{"formula": "(001) Ga24InNb7 surface", "sg": "P4/mmm", "xc": "r2SCAN", "surface energy [J/m²]": 1.10}
{"formula": "Ag2GeTe4Tl2", "sg": "Ibam", "xc": "r2SCAN", "theoretical density [g/cc]": 6.97, "energy relative to competing phases [meV atom⁻¹]": 16, "E_coh per atom [eV/atom]": 2.74}
{"formula": "FeMn7", "sg": "P4/mmm", "xc": "r2SCAN", "shear elastic modulus [GPa]": 57, "Young's modulus of elasticity [GPa]": 141}
{"formula": "Ni7PdSi8", "sg": "P-1", "case": "hydrogen interstitial defect (H_i)", "xc": "r2SCAN", "interstitial hydrogen binding energy [eV]": -1.03, "ΔV on adding one H atom [Å³]": 3.1, "net spin moment change of the simulation cell after inserting one hydrogen atom [μB]": 0.00}
{"formula": "(010) ordered Bi2Te0.5S2.5 surface", "sg": "Cm", "xc": "r2SCAN+rVV10", "surface energy [J/m²]": 0.54}
{"formula": "Al4Mn", "sg": "I4/m", "case": "neutral missing manganese atom (v_Mn)", "xc": "r2SCAN", "ΔM_tot per vacancy [μB]": 3.25}
{"formula": "AgNiSn2", "sg": "P-3m1", "case": "element: Sn", "xc": "r2SCAN+rVV10", "site-to-site spread in ¹¹⁹Sn isomer shift (δ_max − δ_min) [mm/s]": 0.00, "¹¹⁹Sn Mössbauer quadrupole splitting ΔE_Q [mm/s]": 0.76}
{"formula": "GeSbTe3", "sg": "R3m", "xc": "r2SCAN+rVV10", "magnetization M [μB/atom]": 0.00}
{"formula": "O12ReSc6", "sg": "R-3", "xc": "a search for hops corrected in HSE06 (with a learned potential, which alone relaxed some or all structures)", "remark": "here with no correction for the supercell's size", "HSE06 hybrid-functional diffusion barrier of oxygen vacancies along the easiest route [eV]": 0.97}
{"formula": "CoCuHf2Sn2", "sg": "P3m1", "xc": "r2SCAN", "theoretical density [g/cc]": 10.88, "energy relative to competing phases [meV atom⁻¹]": 9, "E_coh per atom [eV/atom]": 5.01, "D(E_F) [per eV per atom]": 0.11}
{"formula": "LiLuS2", "sg": "R-3m", "case": "(0001) surface, against: Si", "xc": "r2SCAN+rVV10", "ionization energy (IE) calculated with a semilocal XC functional [eV]": 4.60, "electron affinity (semilocal DFT) [eV]": 2.28}
{"formula": "Ba2Sc2Ge2O", "sg": "I4/mmm", "xc": "r2SCAN+rVV10", "shear elastic modulus [GPa]": 35, "Young's modulus of elasticity [GPa]": 83}
{"formula": "AsCu3S2Se2", "sg": "C2", "xc": "HSE06", "average volume per atom [Å3/atom]": 20.0}
{"formula": "(01-18) InSbSe surface", "sg": "R-3m", "xc": "r2SCAN+rVV10", "remark": "perhaps lowered by a distortion", "surface energy [J/m²]": 0.04}
{"formula": "InMg2Rh3", "sg": "Cmmm", "xc": "r2SCAN", "formation energy from the elements [eV/atom]": -0.55}
{"formula": "Ba2GdNbO6 double perovskite", "sg": "I4/m", "case": "neutral missing oxygen atom (v_O)", "xc": "r2SCAN", "ΔM_tot per vacancy [μB]": 2}
{"formula": "Sr8Cu3In4N5", "sg": "Immm", "case": "(011) surface", "xc": "r2SCAN", "work function [eV]": 2.94}
{"formula": "N2ScZr", "sg": "P4/mmm", "xc": "r2SCAN+rVV10", "theoretical density [g/cc]": 5.86, "energy relative to competing phases [meV atom⁻¹]": -7, "E_coh per atom [eV/atom]": 7.13, "D(E_F) [per eV per atom]": 0.21}
{"formula": "ordered CdSe0.25S0.75", "sg": "P-43m", "xc": "r2SCAN", "formation energy from the elements [eV/atom]": -0.80}
{"formula": "In8Sc7Se16Y", "sg": "C2/m", "xc": "HSEsol", "calculated bandgap energy [eV]": 0.41}
{"formula": "BaCa2Si3O9", "sg": "P-1", "xc": "HSE06", "formation energy from the elements [eV/atom]": -3.13}
{"formula": "MgSnF4", "sg": "C2", "xc": "G0W0 with spin-orbit coupling", "calculated bandgap energy [eV]": 6.27}
{"formula": "Ti2RuAl", "sg": "P4/mmm", "xc": "r2SCAN", "shear elastic modulus [GPa]": 65, "Young's modulus of elasticity [GPa]": 172}
{"formula": "Bi3S2Se2", "sg": "C2/m", "xc": "PBEsol", "bulk modulus B [GPa]": 38}